Calculated properties

crystal	case	method	remark	result
SiO$_{2}$(101) (α-cristobalite, 4.9 single silanols/nm²)	band of the O-H stretch of weakly hydrogen-bonded OH bonded to Si (the higher in wavenumber of 2 such; 2 modes per cell) at the reacting site after the step O-H* + HfCl4 → O-HfCl3* + HCl, supercell cross-section 1.6 nm²	GGA-PBEsol	such values missed their lab check in r2SCAN+rVV10; the product may have lower forms	intensity-weighted ⟨ν̃_harm⟩ 3598 cm-1
clean Si(001)-(2×1) surface	band of the symmetric Ge-H stretch of GeH2 bonded to Ge (one mode per cell) at the reacting site after the step Ge2H6(g) → Ge2H5* + H* (at neighbouring atoms of two dimers in one row (bare Si and bare Si)), supercell cross-section 2.4 nm²	r2SCAN+rVV10	the product may have lower forms	harmonic wavenumber 2139 cm-1; Morse-estimated fundamental ν$_{01}$ 2062 cm-1; harmonic vibrational frequency upon H-to-D isotopic substitution 1519 cm-1